Simulation summary

[r²SCAN+rVV10] alpha-quartz SiO2(10-10) carrying 7.6 vicinal silanols per square nanometre, band of the Si-O stretch of OH bonded to Si (one mode per cell) at the reacting site before the step O-H* + SiMe3(NMe2) → O-SiMe3* + HNMe2, 1.3 nm² cell (remark: such values missed their lab check in r2SCAN+rVV10; less sure, as it couples to atoms that were held): harmonic wavenumber = 908 cm-1, harmonic wavenumber with D in place of H = 904 cm-1